{"formula": "sulvanite-type copper tantalum sulfide", "xc": "r2SCAN", "electronic permittivity by r2SCAN": 5.74}
{"formula": "trilithium nitride", "sg": "P6/mmm", "xc": "r2SCAN", "electronic permittivity by r2SCAN": 5.11}
{"formula": "cesium monosilicide", "sg": "C2/c", "xc": "r2SCAN", "electronic permittivity by r2SCAN": 5.54}
{"formula": "Rb2AgIrCl6", "sg": "Fm-3m", "xc": "r2SCAN", "electronic permittivity by r2SCAN": 4.22}
{"formula": "Sr2BiTaO6", "sg": "R3", "xc": "r2SCAN", "electronic permittivity by r2SCAN": 4.63}
{"formula": "Cs2SiF6", "sg": "P63mc", "xc": "r2SCAN", "electronic permittivity by r2SCAN": 2.05}
{"formula": "thallous chloroplatinate", "sg": "Fm-3m", "xc": "r2SCAN", "electronic permittivity by r2SCAN": 4.28}
{"formula": "strontium metaantimonate", "sg": "P63/mcm", "xc": "r2SCAN", "electronic permittivity by r2SCAN": 3.22}